{"formula": "cubic CoSb3(100) slab", "sg": "Im-3, No. 204", "case": "non-spin-polarized", "xc": "r²SCAN", "work function [eV]": 4.68}